vdW-DF run on NaO3 (Imm2, orthorhombic), (010) slab, 10.8 Å thick film (remark: doubtful: it includes the strain energy of another functional's geometry) finished: surface energy = 0.69 J/m2
r²SCAN+SOC run on Sc2RuSn (P4/mmm, tetragonal), (110) slab, 9.1 Å thick film finished: surface energy = 1.44 J/m2